DFT results

PBEsol gives BaMoSe4 in I4_1/a a hole eff. mass (directional harmonic avg.) of 0.793 m0.

PBEsol predicts that YInS2 in R3m has a V/N of 24.6 A^3/atom.

r²SCAN+SOC gives Sc2PdGa3 in P3m1 a V/N of 18.0 A^3/atom.

WC gives YNbO4 (yttrium niobate) in F-43m (remark: without LO-TO splitting) a highest phonon wavenumber at q = 0 (without LO–TO splitting) of 961 cm⁻¹. When YNbO4 (M fergusonite (monoclinic), C2/c) is measured, the highest zone-centre phonon is 815 cm⁻¹ (powder, Raman-active modes only, Raman spectroscopy).

r²SCAN gives Hg5S2Se3 in I-4m2 a lowest zone-center optical phonon frequency (negative if imaginary) of 13.33 cm⁻¹.

PBEsol gives MgRuGa in Pmmm a ΔH_f of -0.19 eV atom⁻¹.

AM05 predicts that ScGaAl2N4 in P-42m has a hole eff. mass (directional harmonic avg.) of 2.848 m0.

r²SCAN-L gives NbCuZn2 in P4/mmm a V/N of 14.4 A^3/atom.